crystal & space group & case & method & electronic DOS in a window of about ±0.2 eV centered on the Fermi energy [states/eV per atom] \\
\hline
tetragonal AlCu4 & I4/m & (101) surface, 9.2 Å film & DFT (PBEsol) & 0.307 \\